DFT-LDA run on monoclinic MgCd2Cl6 [C2/m], free-standing 2D crystal, 3 layers finished: CBM depth below vacuum = 4.45 eV
DFT-LDA run on trigonal AlGeP [P3m1], (11-20) facet, 3.9 Å film finished: CBM depth below vacuum = 4.22 eV